Relaxed structures from a DFT study of Ag on Zn's site next to interstitial Li in ZnO (P63mc)

They can include metastable forms and reference structures, such as a clean host or a free molecule. Learned potentials proposed many of the starting structures, and made any amorphous part.

A periodic cell (AgLiO150Zn149), relaxed in DD-r2SCAN (23.1% exact exchange):
301
Lattice="16.1289 0 0 -8.0644 13.968 0 0 0 15.5288" pbc="T T T"
Zn 3.193 1.885 0.034
Zn 6.451 1.854 0.032
Zn 9.709 1.885 0.034
Zn 1.606 4.66 0.003
Zn 11.296 4.66 0.003
Zn -1.614 10.197 0.08
Zn -3.277 13.07 0.085
Zn 0.05 13.07 0.085
O -0.003 1.864 1.966
O 3.215 1.876 1.993
O 6.451 1.867 1.996
O 9.687 1.876 1.993
O 12.905 1.864 1.966
O -1.614 4.655 1.96
O 1.61 4.656 1.97
O 4.841 4.656 1.964
O 8.061 4.656 1.964
O 11.292 4.656 1.97
O -3.231 7.443 1.965
O 0.004 7.443 1.965
O 3.229 7.447 1.961
O 6.451 7.449 1.963
O 9.673 7.447 1.961
O -4.843 10.246 1.965
O -1.613 10.203 2.049
O 1.616 10.246 1.965
O 4.842 10.242 1.959
O 8.06 10.242 1.959
O -6.461 13.037 1.963
O 3.234 13.037 1.963
O 6.451 13.039 1.962
O -3.272 13.067 2.06
O 0.045 13.067 2.06
Zn -1.614 12.113 2.526
Zn 1.604 0.928 2.588
Zn 11.298 0.928 2.588
Zn 14.515 0.931 2.583
Zn 4.829 0.957 2.629
Zn 8.073 0.957 2.629
Zn -0.004 3.726 2.584
Zn 3.224 3.74 2.595
Zn 6.451 3.734 2.597
Zn 9.678 3.74 2.595
Zn 12.906 3.726 2.584
Zn -1.614 6.518 2.575
Zn 1.617 6.519 2.581
Zn 4.84 6.519 2.581
Zn 8.062 6.519 2.581
Zn 11.285 6.519 2.581
Zn -3.246 9.299 2.604
Zn 0.019 9.299 2.604
Zn 3.23 9.31 2.572
Zn 6.451 9.31 2.581
Zn 9.672 9.31 2.572
Zn -4.865 12.099 2.613
Zn 1.638 12.099 2.613
Zn 4.844 12.102 2.577
Zn 8.058 12.102 2.577
O -1.614 6.514 4.545
O 3.235 9.307 4.542
O 9.666 9.307 4.542
O -1.614 12.112 4.539
O 4.844 12.103 4.548
O 8.058 12.103 4.548
O 1.605 0.935 4.557
O 4.834 0.947 4.597
O 8.068 0.947 4.597
O 11.297 0.935 4.557
O 14.515 0.931 4.553
O -0.002 3.726 4.554
O 3.224 3.732 4.563
O 6.451 3.735 4.565
O 9.678 3.732 4.563
O 12.903 3.726 4.554
O 1.616 6.518 4.55
O 4.84 6.519 4.551
O 8.062 6.519 4.551
O 11.286 6.518 4.55
O -3.235 9.306 4.572
O 0.008 9.306 4.572
O 6.451 9.31 4.551
O -4.854 12.104 4.581
O 1.627 12.104 4.581
Zn -1.613 10.254 5.147
Zn -0.006 1.866 5.175
Zn 3.21 1.871 5.18
Zn 6.451 1.876 5.188
Zn 9.692 1.871 5.18
Zn 12.908 1.866 5.175
Zn -1.614 4.657 5.172
Zn 1.607 4.66 5.174
Zn 4.835 4.663 5.177
Zn 8.067 4.663 5.177
Zn 11.295 4.66 5.174
Zn -3.225 7.44 5.166
Zn -0.002 7.44 5.166
Zn 3.227 7.449 5.168
Zn 9.675 7.449 5.168
Zn 6.451 7.45 5.171
Zn -4.853 10.233 5.163
Zn 1.626 10.233 5.163
Zn 4.84 10.242 5.168
Zn 8.062 10.242 5.168
Zn -6.468 13.042 5.171
Zn -3.223 13.032 5.158
Zn -0.004 13.032 5.158
Zn 3.241 13.042 5.171
Zn 6.451 13.037 5.169
O -0.005 1.866 7.144
O 3.212 1.869 7.149
O 9.69 1.869 7.149
O 12.907 1.866 7.144
O -1.614 4.658 7.141
O 1.609 4.659 7.143
O 4.834 4.661 7.147
O 8.068 4.661 7.147
O 11.293 4.659 7.143
O -3.225 7.439 7.132
O -0.002 7.439 7.132
O 3.226 7.447 7.138
O 6.451 7.448 7.142
O 9.675 7.447 7.138
O -4.856 10.232 7.127
O 1.629 10.232 7.127
O 4.84 10.242 7.139
O 8.061 10.242 7.139
O -1.614 10.255 7.131
O -6.471 13.045 7.138
O -3.234 13.035 7.145
O 0.007 13.035 7.145
O 3.244 13.045 7.138
O 6.451 13.038 7.139
O 6.451 1.876 7.159
Zn 4.83 0.938 7.735
Zn 8.071 0.938 7.735
Zn -3.232 9.309 7.719
Zn 0.005 9.309 7.719
Zn -4.862 12.094 7.712
Zn 1.635 12.094 7.712
Zn 1.603 0.933 7.764
Zn 11.298 0.932 7.764
Zn 14.515 0.93 7.76
Zn -0.003 3.728 7.76
Zn 3.22 3.732 7.761
Zn 6.451 3.744 7.754
Zn 9.682 3.732 7.761
Zn 12.905 3.728 7.76
Zn -1.614 6.519 7.762
Zn 1.611 6.522 7.76
Zn 4.836 6.523 7.762
Zn 8.065 6.523 7.762
Zn 11.291 6.522 7.76
Zn 3.232 9.306 7.763
Zn 6.451 9.311 7.758
Zn 9.669 9.306 7.763
Zn -1.614 12.113 7.754
Zn 4.845 12.102 7.761
Zn 8.057 12.102 7.761
O 1.61 0.927 9.735
O 4.84 0.945 9.712
O 8.062 0.945 9.712
O 11.292 0.927 9.735
O 14.515 0.93 9.731
O -0.003 3.726 9.73
O 3.223 3.73 9.731
O 9.679 3.73 9.731
O 12.905 3.726 9.73
O 6.451 3.753 9.732
O -1.614 6.525 9.73
O 1.613 6.521 9.727
O 4.838 6.519 9.733
O 8.064 6.519 9.733
O 11.289 6.521 9.727
O -3.25 9.31 9.678
O 0.022 9.31 9.678
O 3.238 9.301 9.732
O 6.451 9.307 9.728
O 9.664 9.301 9.732
O -4.899 12.073 9.684
O 1.672 12.073 9.684
O 4.85 12.099 9.73
O 8.052 12.099 9.73
O -1.614 12.152 9.747
Zn -3.328 13.016 10.244
Zn 0.101 13.016 10.244
Zn -0.003 1.866 10.347
Zn 3.221 1.866 10.343
Zn 6.451 1.905 10.284
Zn 9.681 1.866 10.343
Zn 12.905 1.866 10.347
Zn -1.614 4.665 10.349
Zn 1.605 4.662 10.344
Zn 11.297 4.662 10.344
Zn 6.451 7.449 10.346
Zn -3.224 7.466 10.347
Zn -0.003 7.466 10.347
Zn -4.844 10.222 10.34
Zn -1.614 10.241 10.268
Zn 1.617 10.222 10.34
Zn 4.842 10.239 10.349
Zn 8.06 10.239 10.349
Zn 4.826 4.665 10.352
Zn 8.076 4.665 10.352
Zn 3.223 7.445 10.353
Zn 9.679 7.445 10.353
Zn -6.474 13.034 10.354
Zn 3.247 13.034 10.354
Zn 6.451 13.038 10.354
Li -1.613 13.774 11.86
O -1.614 9.887 12.146
O -3.309 13.182 12.213
O 0.081 13.182 12.214
O 6.451 1.739 12.3
O -0.012 1.863 12.317
O 3.164 1.912 12.312
O 9.738 1.912 12.312
O 12.914 1.863 12.317
O -1.614 4.65 12.318
O 4.854 4.629 12.324
O 8.048 4.629 12.324
O 1.607 4.654 12.313
O 11.295 4.654 12.313
O -3.257 7.392 12.311
O 0.029 7.392 12.311
O 3.24 7.444 12.325
O 6.451 7.441 12.317
O 9.662 7.444 12.325
O 4.84 10.237 12.319
O 8.062 10.237 12.319
O -4.836 10.251 12.313
O 1.608 10.251 12.313
O -6.454 13.032 12.322
O 3.227 13.032 12.322
O 6.451 13.031 12.323
Zn 1.586 0.923 12.936
Zn 11.316 0.923 12.936
Zn 14.515 0.925 12.936
Zn -0.004 3.725 12.933
Zn 6.451 3.657 12.919
Zn 12.906 3.725 12.933
Zn 3.21 3.756 12.948
Zn 9.692 3.756 12.948
Zn -1.614 6.522 12.922
Zn 1.632 6.505 12.943
Zn 4.849 6.503 12.936
Zn 8.053 6.503 12.936
Zn 11.27 6.505 12.943
Zn -3.251 9.258 12.932
Zn 0.024 9.258 12.932
Zn 3.221 9.315 12.933
Zn 6.451 9.304 12.933
Zn 9.68 9.315 12.933
Zn -4.793 12.126 12.915
Zn 1.566 12.126 12.915
Zn 4.835 12.098 12.936
Zn 8.067 12.098 12.936
Zn 4.702 1 13.019
Zn 8.2 1 13.019
Ag -1.613 11.736 13.255
O 1.61 0.933 14.909
O 11.292 0.933 14.909
O 14.515 0.929 14.907
O 0.001 3.724 14.906
O 3.223 3.733 14.916
O 6.451 3.699 14.89
O 9.679 3.732 14.916
O 12.901 3.724 14.906
O -1.614 6.518 14.901
O 1.619 6.516 14.913
O 4.842 6.511 14.906
O 8.06 6.511 14.906
O 11.283 6.516 14.913
O -3.224 9.306 14.912
O -0.003 9.306 14.912
O 3.219 9.316 14.905
O 6.451 9.307 14.904
O 9.683 9.316 14.905
O -4.832 12.12 14.895
O 1.605 12.12 14.895
O 4.839 12.103 14.906
O 8.063 12.103 14.906
O 4.816 0.954 14.953
O 8.086 0.954 14.953
O -1.614 12.138 15.387
Zn -0.006 1.863 15.525
Zn 12.908 1.863 15.525
Zn 4.847 4.649 15.522
Zn 8.055 4.649 15.522
Zn -1.614 4.658 15.517
Zn -3.228 7.442 15.523
Zn 0.001 7.442 15.523
Zn 6.451 7.448 15.523
Zn 3.23 7.452 15.519
Zn 9.672 7.452 15.519
Zn 4.837 10.24 15.518
Zn 8.065 10.24 15.518
Zn -4.83 10.255 15.517
Zn 1.603 10.255 15.517
Zn -6.454 13.033 15.518
Zn 3.227 13.033 15.518
Zn 6.451 13.034 15.521

A periodic cell (AgLiO150Zn149, charge +1, net moment 1 μB), relaxed in r2SCAN:
301
Lattice="16.1778 0 0 -8.0889 14.0103 0 0 0 15.6339" pbc="T T T"
Zn -0.009 1.875 0.003
Zn 3.193 1.904 0.045
Zn 6.47 1.874 0.048
Zn 9.748 1.904 0.045
Zn 12.949 1.875 0.003
Zn 1.607 4.685 0.004
Zn 4.86 4.667 -0.001
Zn 8.08 4.667 -0.001
Zn 11.334 4.685 0.004
Zn -6.48 13.077 0.001
Zn 3.243 13.077 0.001
Zn -1.619 10.262 0.095
Zn -3.312 13.138 0.114
Zn 0.075 13.138 0.114
O -0.002 1.874 1.977
O 3.226 1.882 2.009
O 6.47 1.872 2.016
O 9.715 1.882 2.009
O 12.943 1.874 1.977
O -1.619 4.678 1.97
O 1.613 4.678 1.978
O 4.855 4.669 1.976
O 8.086 4.669 1.976
O 11.328 4.678 1.978
O -3.236 7.486 1.97
O -0.001 7.486 1.97
O 3.236 7.473 1.968
O 6.47 7.472 1.971
O 9.705 7.474 1.968
O -4.853 10.283 1.975
O -1.618 10.276 2.044
O 1.616 10.283 1.975
O 4.855 10.275 1.968
O 8.086 10.275 1.968
O -6.477 13.08 1.978
O 3.24 13.08 1.978
O 6.47 13.081 1.972
O -3.268 13.104 2.077
O 0.031 13.104 2.077
Zn 1.606 0.935 2.617
Zn 11.334 0.935 2.617
Zn 14.559 0.936 2.605
Zn -0.004 3.742 2.605
Zn 6.47 3.75 2.626
Zn 12.945 3.742 2.605
Zn 3.23 3.757 2.619
Zn 9.711 3.757 2.619
Zn -1.618 6.545 2.595
Zn 1.616 6.547 2.599
Zn 4.853 6.541 2.6
Zn 8.088 6.541 2.6
Zn 11.324 6.547 2.599
Zn -3.252 9.341 2.63
Zn 0.015 9.341 2.63
Zn 3.24 9.34 2.593
Zn 6.47 9.339 2.599
Zn 9.701 9.34 2.593
Zn -4.881 12.139 2.644
Zn 1.644 12.139 2.644
Zn 4.859 12.141 2.599
Zn 8.082 12.141 2.599
Zn -1.619 12.17 2.623
Zn 4.843 0.968 2.665
Zn 8.098 0.968 2.665
O 1.613 0.938 4.592
O 4.85 0.947 4.636
O 8.09 0.947 4.636
O 11.328 0.938 4.592
O 14.559 0.935 4.582
O -0.002 3.739 4.581
O 3.233 3.742 4.594
O 6.47 3.741 4.601
O 9.708 3.742 4.594
O 12.942 3.739 4.581
O -1.618 6.538 4.57
O 1.619 6.541 4.575
O 4.854 6.538 4.577
O 8.087 6.538 4.577
O 11.322 6.541 4.575
O -3.238 9.341 4.602
O 0.001 9.341 4.602
O 3.242 9.337 4.569
O 6.47 9.338 4.576
O 9.699 9.337 4.569
O -4.865 12.143 4.616
O 1.628 12.143 4.616
O 4.857 12.14 4.576
O 8.084 12.14 4.576
O -1.619 12.152 4.612
Zn -0.007 1.874 5.212
Zn 3.22 1.879 5.229
Zn 6.47 1.881 5.245
Zn 9.721 1.879 5.229
Zn 12.948 1.874 5.212
Zn -1.618 4.673 5.206
Zn 1.612 4.676 5.211
Zn 4.849 4.677 5.215
Zn 8.092 4.677 5.215
Zn 11.329 4.676 5.211
Zn -3.236 7.464 5.202
Zn -0.001 7.464 5.202
Zn 3.237 7.472 5.203
Zn 6.47 7.472 5.205
Zn 9.704 7.472 5.203
Zn -4.869 10.266 5.204
Zn -1.618 10.282 5.216
Zn 1.632 10.266 5.204
Zn 4.856 10.273 5.204
Zn 8.085 10.273 5.204
Zn -6.49 13.083 5.214
Zn -3.242 13.079 5.226
Zn 0.005 13.079 5.226
Zn 3.253 13.083 5.214
Zn 6.47 13.077 5.206
O -0.004 1.87 7.19
O 3.228 1.868 7.208
O 6.47 1.872 7.228
O 9.713 1.868 7.208
O 12.945 1.87 7.19
O -1.619 4.669 7.184
O 1.615 4.669 7.188
O 4.849 4.671 7.193
O 8.092 4.671 7.193
O 11.325 4.669 7.188
O -3.236 7.458 7.177
O -0.001 7.458 7.177
O 3.236 7.467 7.181
O 6.47 7.468 7.184
O 9.704 7.467 7.181
O -4.872 10.261 7.177
O -1.619 10.282 7.205
O 1.635 10.261 7.177
O 4.856 10.271 7.182
O 8.085 10.271 7.182
O -6.49 13.082 7.189
O -3.247 13.072 7.217
O 0.01 13.072 7.217
O 3.253 13.082 7.189
O 6.47 13.077 7.183
Zn 1.606 0.934 7.821
Zn 4.844 0.937 7.818
Zn 8.097 0.937 7.818
Zn 11.335 0.934 7.821
Zn 14.559 0.931 7.813
Zn -0.003 3.737 7.812
Zn 3.23 3.741 7.818
Zn 9.711 3.741 7.818
Zn 12.944 3.737 7.812
Zn 6.47 3.755 7.809
Zn -1.619 6.533 7.81
Zn 1.62 6.536 7.811
Zn 4.853 6.54 7.814
Zn 8.088 6.54 7.814
Zn 11.321 6.536 7.811
Zn -3.252 9.328 7.773
Zn 0.014 9.328 7.773
Zn 3.248 9.33 7.814
Zn 6.47 9.335 7.809
Zn 9.693 9.33 7.814
Zn -4.885 12.126 7.778
Zn 1.647 12.126 7.778
Zn 4.863 12.135 7.814
Zn 8.078 12.135 7.814
Zn -1.619 12.152 7.817
O -3.263 9.329 9.748
O 0.026 9.329 9.748
O 1.617 0.927 9.801
O 4.86 0.923 9.814
O 8.081 0.923 9.813
O 11.324 0.927 9.801
O 14.559 0.93 9.792
O -0.002 3.734 9.791
O 3.236 3.731 9.798
O 9.705 3.731 9.798
O 12.943 3.734 9.791
O 6.47 3.76 9.797
O -1.619 6.538 9.789
O 1.622 6.533 9.789
O 4.854 6.532 9.793
O 8.087 6.532 9.793
O 11.319 6.533 9.789
O 3.251 9.323 9.792
O 6.47 9.33 9.788
O 9.69 9.323 9.792
O -4.919 12.101 9.763
O 1.682 12.101 9.763
O 4.866 12.131 9.792
O 8.075 12.131 9.792
O -1.619 12.183 9.829
Zn -1.619 10.262 10.279
Zn -3.346 13.033 10.336
Zn 0.109 13.033 10.335
Zn -0.005 1.869 10.417
Zn 3.228 1.867 10.42
Zn 6.47 1.92 10.366
Zn 9.713 1.867 10.42
Zn 12.946 1.869 10.417
Zn -1.618 4.67 10.415
Zn 1.613 4.667 10.414
Zn 4.84 4.677 10.426
Zn 8.101 4.677 10.426
Zn 11.328 4.667 10.414
Zn -3.238 7.47 10.404
Zn 0.001 7.47 10.404
Zn 3.238 7.46 10.422
Zn 6.47 7.468 10.417
Zn 9.703 7.46 10.422
Zn -4.87 10.241 10.413
Zn 1.633 10.241 10.413
Zn 4.86 10.266 10.419
Zn 8.08 10.266 10.419
Zn -6.505 13.073 10.427
Zn 3.268 13.073 10.427
Zn 6.47 13.076 10.424
Li -1.618 13.836 11.904
O -1.619 9.99 12.202
O -3.27 13.158 12.345
O 0.033 13.158 12.345
O 6.47 1.727 12.393
O -0.011 1.869 12.395
O 3.186 1.896 12.4
O 9.755 1.896 12.4
O 12.952 1.869 12.395
O 4.868 4.633 12.405
O 8.073 4.633 12.405
O -1.618 4.664 12.393
O 1.611 4.668 12.393
O 11.33 4.668 12.393
O -3.252 7.432 12.386
O 0.015 7.432 12.386
O 3.246 7.463 12.402
O 6.47 7.458 12.395
O 9.695 7.463 12.402
O -4.849 10.279 12.396
O 1.612 10.279 12.396
O 4.854 10.267 12.397
O 8.087 10.267 12.397
O -6.471 13.071 12.404
O 3.234 13.071 12.404
O 6.47 13.071 12.402
Zn 1.584 0.927 13.033
Zn 11.357 0.926 13.033
Zn 14.559 0.927 13.028
Zn -0.004 3.734 13.025
Zn 6.47 3.66 13.014
Zn 12.945 3.734 13.025
Zn 3.22 3.76 13.038
Zn 9.721 3.76 13.038
Zn -1.619 6.528 13.016
Zn 1.634 6.525 13.029
Zn 4.863 6.516 13.025
Zn 8.078 6.516 13.025
Zn 11.307 6.525 13.029
Zn -3.272 9.283 13.008
Zn 0.035 9.283 13.008
Zn 3.24 9.336 13.024
Zn 6.47 9.327 13.022
Zn 9.701 9.336 13.024
Zn 4.855 12.132 13.027
Zn 8.086 12.133 13.027
Zn -4.834 12.156 13.018
Zn 1.597 12.156 13.018
Zn 4.719 0.985 13.127
Zn 8.222 0.985 13.127
Ag -1.619 11.707 13.366
O 1.615 0.938 15.01
O 11.326 0.938 15.01
O 14.559 0.934 15.004
O -0.001 3.741 15.002
O 6.47 3.715 14.99
O 12.942 3.741 15.002
O 3.228 3.751 15.012
O 9.712 3.751 15.012
O 4.854 6.532 15.001
O 8.087 6.532 15.001
O -1.619 6.551 14.995
O 1.613 6.551 15.004
O 11.328 6.551 15.004
O 3.224 9.347 15.001
O 6.47 9.336 14.999
O 9.716 9.347 15.001
O -3.217 9.365 14.993
O -0.02 9.365 14.993
O 4.852 12.141 15.003
O 8.089 12.141 15.003
O -4.841 12.161 15.001
O 1.604 12.161 15.001
O 4.829 0.967 15.062
O 8.112 0.967 15.062
O -1.619 12.24 15.384
Zn -1.619 4.68 15.627
Zn -3.234 7.484 15.629
Zn -0.003 7.484 15.629
Zn 3.24 7.475 15.626
Zn 6.47 7.47 15.629
Zn 9.701 7.475 15.626
Zn -4.851 10.288 15.631
Zn 1.614 10.288 15.631
Zn 4.853 10.271 15.626
Zn 8.087 10.271 15.626
Zn 6.47 13.076 15.63

A periodic cell (AgLiO150Zn149), relaxed in r2SCAN:
301
Lattice="16.1778 0 0 -8.0889 14.0103 0 0 0 15.6339" pbc="T T T"
Zn -0.007 1.869 -0.001
Zn 3.198 1.894 0.037
Zn 6.47 1.861 0.033
Zn 9.743 1.894 0.037
Zn 12.948 1.869 -0.001
Zn 1.61 4.675 0.006
Zn 11.331 4.675 0.006
Zn -1.618 10.233 0.077
Zn -3.297 13.117 0.086
Zn 0.06 13.117 0.086
O -0.003 1.87 1.976
O 3.224 1.883 2.004
O 6.47 1.873 2.005
O 9.717 1.883 2.004
O 12.944 1.87 1.976
O -1.618 4.669 1.97
O 1.614 4.671 1.981
O 4.855 4.67 1.974
O 8.086 4.67 1.974
O 11.327 4.671 1.981
O -3.24 7.467 1.976
O 0.003 7.467 1.976
O 3.239 7.47 1.971
O 6.471 7.471 1.974
O 9.702 7.47 1.971
O -4.858 10.277 1.975
O 1.621 10.277 1.975
O 4.857 10.273 1.97
O 8.084 10.273 1.97
O -6.482 13.078 1.973
O 3.245 13.078 1.973
O 6.471 13.079 1.973
O -1.618 10.24 2.052
O -3.281 13.107 2.068
O 0.045 13.107 2.068
Zn -1.618 12.154 2.549
Zn 1.608 0.931 2.609
Zn 11.333 0.931 2.609
Zn 14.559 0.934 2.604
Zn 4.844 0.962 2.649
Zn 8.097 0.962 2.649
Zn -0.004 3.737 2.605
Zn 6.47 3.746 2.617
Zn 12.945 3.737 2.605
Zn 3.233 3.753 2.616
Zn 9.708 3.753 2.616
Zn -1.618 6.538 2.596
Zn 1.621 6.54 2.601
Zn 4.854 6.539 2.602
Zn 8.087 6.539 2.602
Zn 11.32 6.54 2.601
Zn -3.254 9.329 2.623
Zn 0.017 9.33 2.622
Zn 3.24 9.338 2.593
Zn 6.47 9.338 2.602
Zn 9.701 9.338 2.593
Zn -4.88 12.135 2.633
Zn 1.643 12.135 2.633
Zn 4.859 12.139 2.598
Zn 8.082 12.139 2.598
O 1.61 0.938 4.585
O 4.849 0.95 4.623
O 8.092 0.95 4.623
O 11.331 0.938 4.585
O 14.559 0.934 4.581
O -0.002 3.738 4.582
O 3.233 3.744 4.591
O 6.471 3.746 4.592
O 9.708 3.744 4.591
O 12.943 3.738 4.582
O -1.618 6.534 4.572
O 1.621 6.538 4.578
O 4.854 6.539 4.579
O 8.087 6.539 4.579
O 11.32 6.538 4.578
O -3.243 9.336 4.598
O 0.006 9.336 4.598
O 3.245 9.335 4.57
O 6.47 9.338 4.579
O 9.696 9.335 4.57
O -4.868 12.141 4.608
O 1.632 12.141 4.608
O 4.858 12.139 4.576
O 8.083 12.139 4.576
O -1.618 12.15 4.565
Zn -0.006 1.872 5.213
Zn 3.22 1.877 5.218
Zn 6.471 1.882 5.226
Zn 9.721 1.877 5.218
Zn 12.947 1.872 5.213
Zn -1.618 4.672 5.21
Zn 1.612 4.675 5.212
Zn 4.85 4.677 5.215
Zn 8.091 4.677 5.215
Zn 11.329 4.675 5.212
Zn -3.235 7.463 5.202
Zn -0.002 7.463 5.202
Zn 3.237 7.472 5.207
Zn 6.47 7.473 5.209
Zn 9.704 7.472 5.207
Zn -4.868 10.265 5.199
Zn -1.618 10.287 5.187
Zn 1.631 10.265 5.199
Zn 4.855 10.273 5.207
Zn 8.086 10.273 5.207
Zn -6.488 13.082 5.209
Zn -3.233 13.073 5.196
Zn -0.004 13.073 5.196
Zn 3.251 13.082 5.209
Zn 6.47 13.077 5.208
O -0.005 1.872 7.19
O 3.222 1.875 7.195
O 6.471 1.881 7.203
O 9.719 1.875 7.195
O 12.946 1.872 7.19
O -1.618 4.672 7.186
O 1.613 4.674 7.188
O 4.85 4.674 7.192
O 8.092 4.674 7.192
O 11.328 4.674 7.188
O -3.234 7.462 7.175
O -0.002 7.462 7.175
O 3.236 7.47 7.184
O 6.471 7.47 7.188
O 9.705 7.47 7.184
O -4.871 10.264 7.17
O -1.618 10.288 7.177
O 1.635 10.264 7.17
O 4.855 10.273 7.184
O 8.086 10.273 7.184
O -6.491 13.085 7.183
O -3.244 13.076 7.189
O 0.008 13.076 7.189
O 3.254 13.084 7.183
O 6.47 13.078 7.184
Zn 1.608 0.935 7.82
Zn 4.845 0.941 7.792
Zn 8.096 0.941 7.792
Zn 11.333 0.935 7.82
Zn 14.559 0.933 7.816
Zn -0.003 3.74 7.816
Zn 3.229 3.743 7.817
Zn 9.712 3.743 7.817
Zn 12.944 3.74 7.816
Zn 6.471 3.752 7.812
Zn -1.618 6.54 7.818
Zn 1.616 6.543 7.816
Zn 4.851 6.542 7.818
Zn 8.09 6.542 7.818
Zn 11.325 6.543 7.816
Zn -3.243 9.337 7.771
Zn 0.006 9.337 7.771
Zn 3.242 9.334 7.818
Zn 6.471 9.339 7.813
Zn 9.699 9.335 7.818
Zn -4.877 12.131 7.768
Zn 1.64 12.131 7.768
Zn 4.86 12.138 7.817
Zn 8.081 12.139 7.817
Zn -1.618 12.154 7.81
O -3.26 9.339 9.737
O 0.023 9.339 9.737
O -4.915 12.108 9.747
O 1.678 12.108 9.747
O 1.614 0.929 9.798
O 4.853 0.949 9.775
O 8.088 0.949 9.775
O 11.327 0.929 9.798
O 14.559 0.932 9.793
O -0.004 3.738 9.793
O 3.231 3.742 9.793
O 9.71 3.742 9.793
O 12.945 3.738 9.793
O 6.471 3.76 9.797
O -1.618 6.546 9.793
O 1.617 6.542 9.79
O 4.853 6.537 9.796
O 8.088 6.537 9.796
O 11.324 6.542 9.79
O 3.248 9.329 9.794
O 6.47 9.334 9.79
O 9.693 9.329 9.794
O 4.864 12.135 9.793
O 8.077 12.135 9.793
O -1.618 12.195 9.81
Zn -1.618 10.28 10.321
Zn -3.342 13.058 10.323
Zn 0.105 13.058 10.323
Zn -0.004 1.872 10.42
Zn 3.229 1.873 10.414
Zn 6.471 1.906 10.365
Zn 9.712 1.873 10.414
Zn 12.945 1.872 10.42
Zn -1.618 4.68 10.422
Zn 1.609 4.677 10.417
Zn 4.841 4.677 10.425
Zn 8.1 4.677 10.425
Zn 11.332 4.677 10.417
Zn -3.233 7.491 10.42
Zn -0.004 7.491 10.42
Zn 3.233 7.466 10.426
Zn 6.47 7.471 10.419
Zn 9.708 7.466 10.426
Zn -4.859 10.252 10.413
Zn 1.622 10.252 10.413
Zn 4.857 10.27 10.422
Zn 8.084 10.27 10.422
Zn -6.494 13.073 10.43
Zn 3.258 13.073 10.43
Zn 6.47 13.078 10.427
Li -1.618 13.793 11.973
O -1.618 9.915 12.205
O -3.322 13.216 12.301
O 0.085 13.216 12.301
O 6.47 1.738 12.386
O -0.013 1.869 12.397
O 3.168 1.92 12.39
O 9.773 1.92 12.39
O 12.954 1.869 12.397
O 4.87 4.64 12.405
O 8.071 4.64 12.405
O -1.618 4.665 12.398
O 1.61 4.67 12.393
O 11.331 4.67 12.393
O -3.265 7.419 12.392
O 0.028 7.419 12.392
O 3.251 7.465 12.405
O 6.47 7.462 12.396
O 9.69 7.465 12.405
O -4.853 10.279 12.393
O 1.616 10.279 12.393
O 4.855 10.267 12.399
O 8.086 10.267 12.399
O -6.473 13.068 12.404
O 3.236 13.068 12.404
O 6.47 13.069 12.403
Zn 1.588 0.923 13.026
Zn 11.352 0.923 13.026
Zn 14.559 0.926 13.027
Zn -0.004 3.736 13.024
Zn 6.471 3.66 13.009
Zn 12.945 3.736 13.024
Zn 3.219 3.77 13.039
Zn 9.722 3.77 13.039
Zn -1.618 6.542 13.012
Zn 1.637 6.526 13.033
Zn 4.864 6.52 13.026
Zn 8.077 6.52 13.026
Zn 11.304 6.526 13.033
Zn -3.261 9.29 13.022
Zn 0.024 9.29 13.022
Zn 3.233 9.341 13.024
Zn 6.471 9.33 13.024
Zn 9.708 9.341 13.024
Zn 4.85 12.133 13.026
Zn 8.091 12.134 13.026
Zn -4.805 12.159 13.008
Zn 1.568 12.159 13.008
Zn 4.707 1.003 13.11
Zn 8.234 1.003 13.11
Ag -1.618 11.712 13.38
O 1.614 0.935 15.007
O 11.327 0.935 15.007
O 14.559 0.931 15.005
O 0 3.735 15.003
O 3.232 3.746 15.013
O 6.471 3.712 14.988
O 9.709 3.746 15.013
O 12.941 3.735 15.003
O -1.618 6.538 14.998
O 1.623 6.537 15.01
O 4.856 6.53 15.003
O 8.085 6.53 15.003
O 11.317 6.537 15.01
O -3.235 9.333 15.01
O -0.002 9.333 15.01
O 3.23 9.343 15.003
O 6.47 9.335 15.002
O 9.711 9.343 15.003
O 4.855 12.139 15.004
O 8.086 12.139 15.004
O -4.85 12.155 14.995
O 1.613 12.155 14.995
O 4.827 0.962 15.051
O 8.114 0.962 15.051
O -1.618 12.195 15.484
Zn -1.618 4.671 15.625
Zn 4.862 4.664 15.629
Zn 8.079 4.664 15.629
Zn -3.237 7.464 15.631
Zn 0.001 7.464 15.631
Zn 3.241 7.474 15.627
Zn 6.47 7.47 15.631
Zn 9.7 7.474 15.627
Zn -4.846 10.284 15.626
Zn 1.61 10.284 15.626
Zn 4.853 10.27 15.626
Zn 8.088 10.27 15.626
Zn -6.476 13.073 15.627
Zn 3.239 13.073 15.627
Zn 6.47 13.074 15.63
